DFT results

Crystal & Space group & Functional & Result \\
\hline
C10H10Br4Cl2N2O2U & P-1, triclinic & HSE06 & calculated E_gap 3.73 eV \\
PdNpCl6 & C2/m & r2SCAN+rVV10 & formation energy per atom -1.59 eV per atom \\
NpSnBr6 & P-31c, trigonal & r2SCAN+U & Bader volume averaged over Np sites 19.8 Å3; Bader volume averaged over Sn sites 23.6 Å3; Bader volume averaged over Br sites 39.2 Å3 \\
YTaC2 & Pnma, orthorhombic & r²SCAN & Y 4d PDOS per atom integrated over occupied states 1.9; Ta 5d PDOS per atom integrated over occupied states 3.6; C 2p PDOS per atom integrated over occupied states 3.3; occupied C 2p band center relative to the Fermi level -3.01 eV \\